compound & space group & system & experiment & theory & RI at 589 nm (incl. excitons) \\
\hline
chalcopyrite AlCuS$_{2}$ & I$\bar{4}$2d, tetragonal & +6.75% shear strain between [100] and [001] & unstrained AlCuS2 (chalcopyrite, I-42d): refractive index = 2.4 & HSE06+BSE & 2.579 \\